Calculated properties

At the DFT-r2SCAN level, an In atom (bonded to 6 O; to 5 O without the defect; 2.80 Å from the defect) at interstitial H (charge +1; as a hydroxyl; nearest metals Zn at 2.5 Å, Zn at 2.5 Å, In at 2.7 Å, In at 2.7 Å and In at 2.8 Å) in amorphous indium-zinc oxide (5:1 In:Zn) (remark: not checked against measurements; a learned potential made the glass; without the cell's charged background, about 0.2 eV higher per unit of positive charge; with the core hole its sign may differ) shows an initial-state In 1s binding-energy shift (relative to its element's mean in the defect-free film) of 0.20 eV and an initial-state In 1s binding-energy shift (relative to the same atom without the defect) of -0.06 eV.
According to DFT-r2SCAN, an In atom (with a share of the trapped electrons; neighbours O at 2.10, 2.14 and 2.30 Å; nearest metal Zn at 2.93 Å; 1.77 Å from the defect) at an O vacancy (charge 0; the missing O was bonded to 1 In and 3 Zn; nearest metals In at 1.8 Å, Zn at 1.9 Å, Zn at 2.1 Å, Zn at 2.7 Å and Zn at 3.7 Å) in amorphous 5:1:6 indium-gallium-zinc oxide (remark: not checked against measurements; a learned potential made the glass; with the core hole its sign may differ) has an initial-state In 1s binding-energy shift (relative to its element's mean in the defect-free film) of 0.54 eV and an initial-state In 1s binding-energy shift (relative to the same atom without the defect) of 0.00 eV.